First-principles data

beta-H2CdO2, 2D sheet, thickness of 3 layers by PBEsol+D3(BJ) => electron affinity 2.39 eV